Nb₃Zn (No. 25) by DFT (PBE) (remark: without LO-TO splitting) => highest Γ-point phonon frequency 205 1/cm